crystal & symmetry & case & functional & result \\
\hline
monoclinic Pb$_6$S$_5$ & C2/m, No. 12 & holes & HSE06+SOC & thermoelectric power (TEP) at 900 K with doping of 1e+18 per cubic centimetre -8 μV K⁻¹; thermoelectric power (TEP) at 900 K with doping of 1e+19 per cubic centimetre -7 μV K⁻¹; thermoelectric power (TEP) at 900 K with doping of 1e+20 per cubic centimetre 6 μV K⁻¹; thermoelectric power (TEP) at 900 K with doping of 1e+21 per cubic centimetre 51 μV K⁻¹ \\
NaCN phase III & - & holes & HSE06+SOC & thermoelectric power (TEP) at 900 K with doping of 1e+18 per cubic centimetre 814 μV K⁻¹; thermoelectric power (TEP) at 900 K with doping of 1e+19 per cubic centimetre 616 μV K⁻¹; thermoelectric power (TEP) at 900 K with doping of 1e+20 per cubic centimetre 418 μV K⁻¹; thermoelectric power (TEP) at 900 K with doping of 1e+21 per cubic centimetre 224 μV K⁻¹ \\
M'-type terbium tantalate & - & holes & r2SCAN+SOC & thermoelectric power (TEP) at 900 K with doping of 1e+18 per cubic centimetre 805 μV K⁻¹; thermoelectric power (TEP) at 900 K with doping of 1e+19 per cubic centimetre 606 μV K⁻¹; thermoelectric power (TEP) at 900 K with doping of 1e+20 per cubic centimetre 410 μV K⁻¹; thermoelectric power (TEP) at 900 K with doping of 1e+21 per cubic centimetre 229 μV K⁻¹ \\
orthorhombic MgZnS$_2$ & Pmc2$_1$, No. 26 & electrons as charge carriers & HSE06+SOC & thermoelectric power (TEP) at 900 K with doping of 1e+18 per cubic centimetre -454 μV K⁻¹; thermoelectric power (TEP) at 900 K with doping of 1e+19 per cubic centimetre -261 μV K⁻¹; thermoelectric power (TEP) at 900 K with doping of 1e+20 per cubic centimetre -100 μV K⁻¹ \\